DFT results

* L12 uranium trialuminide, (111) facet, thickness t = 12.2 Å: r²SCAN (remark: not the ground state; doubtful) work function 3.52 eV
* Hf1 N2 Y1 (space group R-3m, #166), (11-20) facet, thickness t = 9.8 Å: PBEsol work function 2.72 eV
* Au3 Ba1 Ge1, (100) film, with a thickness of about 12 Å, orientation given in the ordered crystal's own axes: vdW-DF2 work function 4.06 eV
* Hf1 Pt2 Sc1 Sr1, (100) film, ~9 Å thick: HSE06 (remark: doubtful: this k-mesh is coarse for a metal) work function 3.42 eV
* Al2 Ti3 Zn1 (space group P4/mmm, #123), (110) facet, thickness t = 7.9 Å: HSE06 work function 3.99 eV
* Al6 Au1 Pd5 (space group P2/m, #10), (001) facet, thickness t = 13.0 Å: HSEsol work function 4.93 eV
* Ag4Al3 (space group Immm), (100) surface, 7.6 Å film: HSE03 work function 4.21 eV
* Fe2 Si2 U1 (space group I4/mmm, #139), (100) facet, thickness t = 3.9 Å: LDA work function 4.56 eV
* Al2 Cu4 Ni1 (space group R3m, #160), (11-20) facet, thickness t = 5.3 Å: r²SCAN+rVV10 work function 4.25 eV
* Mn1 Pt6 Ti5 (space group Immm, #71), (001) facet, thickness t = 5.9 Å: r²SCAN (remark: doubtful) work function 4.40 eV
* WNi3 (space group I4/mmm), (100) surface, 8.9 Å film: HSE06 work function 4.92 eV
* FeCo5Al4 (space group P4/mmm), (110) surface, 6.0 Å film: PBEsol work function 4.93 eV
* C3 W2 Zr2 (space group R-3m, #166), (11-20) facet, thickness t = 6.3 Å: r²SCAN work function 3.37 eV
* Cu5 Mo1 (space group P4/mmm, #123), (110) facet, thickness t = 9.0 Å: HSE12s work function 4.10 eV
* Al1 Cu1 Ir1 Ru1 (space group P4mm, #99), (110) facet, thickness t = 10.1 Å: r²SCAN work function 4.90 eV
* Nb1 Ta1 W4 (space group P-3m1, #164), (11-20) facet, thickness t = 4.5 Å: HSE06 work function 4.66 eV
* Cr3 Pd2, (110) film, ~8 Å thick: vdW-DF-C09 work function 4.74 eV
* B4 Ru1 W1 (space group P-6m2, #187), (11-20) facet, thickness t = 7.3 Å: PBEsol work function 4.83 eV
* Ir1 Mg1 Zn1 (space group I4mm, #107), (110) facet, thickness t = 4.4 Å: PBEsol work function 4.12 eV
* Ag1 Pt2 Ru3 (space group Cm, #8), (010) facet, thickness t = 8.1 Å: HSE06 work function 4.59 eV
* Re1 S6 Ta1 W1, As_S (next to 1 Re and 2 W) in a sheet, 1/30 substitution: rev-vdW-DF2 work function 5.84 eV
* S1 Sc2 Se1 (space group P6_3/mmc, #194), (11-20) facet, thickness t = 7.3 Å: LDA work function 3.48 eV
* La3 P2 (space group R-3m, #166), (11-20) facet, thickness t = 8.3 Å: WC work function 2.12 eV
* Ba5 Ca1 (space group P-62m, #189), (10-10) facet, thickness t = 6.4 Å: r²SCAN+SOC (remark: doubtful: the cells may differ in a second way, such as a distortion that only some of them made, so their differences needn't come from the stated change) work function 2.35 eV